Computed values

crystal & case & theory & remark & E_seg, L5 → adatom position (negative if favorable) [eV] & E_seg from atomic layer 5 to a surface-layer site carrying an adatom (negative if favourable) [eV] & E_seg (atomic layer 5 → threefold site in layer 1, negative = favorable) [eV] & fifth-to-third atomic layer segregation energy ΔE_seg (negative when energetically favored) [eV] \\
\hline
clean GaAs(111)B(2×2) slab & neutral N atom on As's site, in-plane supercell area 1.66 nm² & r²SCAN+rVV10 & this method missed its lab check & 0.54 & 0.07 & -0.24 & -0.47 \\